RPBE predicts that the (11-20) surface plane of Pb4GeTeS4 [R3m] (remark: relaxed again to a volume 10% larger than its try's) has an O adsorption energy (RPBE) of 0.98 eV.
RPBE gives the (100) surface plane of Pt5P2 [C2/c] an O adsorption energy (RPBE) of 0.34 eV, a C adsorption energy (RPBE) of 2.96 eV and a difference in energy of adsorption (C minus O) at the GGA-RPBE level of 2.62 eV.